Simulation summary

When CoFe3O6 [R3] is calculated with HSE06, the magnetic moment is 0.5 μB/atom.
We ran PBE on Cs3MnTe3 [P63/m] and found that its magnetic moment is 0.6 μB/atom.
When Li2AgSb [F-43m] is calculated with PBE, the magnetic moment is 0.0 μB/atom.
When AgBi2S3Cl [P21/m] is calculated with r²SCAN, the magnetic moment is 0.0 μB/atom.
We ran r²SCAN+U+rVV10 on Rb2NaMnF6 [I4/mmm] (remark: the magnetic order is undecided) and found that its magnetic moment is 0.4 μB/atom.
When HfAuAl [F-43m] is calculated with r²SCANh, the magnetic moment is 0.0 μB/atom.
When Au4SiO4 [P42/nmc] is calculated with r²SCAN, the magnetic moment is 0.0 μB/atom.
We ran PBE on Sm3Ru [Pnma] (remark: 4f moments left out) and found that its magnetic moment is 0.0 μB/atom.
We ran r²SCAN on Cu2FeGaS4 [P2221] and found that its magnetic moment is 0.0 μB/atom.
When Cs3AuSn4 [Imm2] is calculated with r²SCAN, the magnetic moment is 0.0 μB/atom.
When Cs3CeF6 [Fm-3m] is calculated with r²SCAN+U (remark: the magnetic order is undecided), the magnetic moment is 0.1 μB/atom.
When Er2Re3Si3 [I4/m] is calculated with r²SCAN (remark: 4f moments left out), the magnetic moment is 0.0 μB/atom.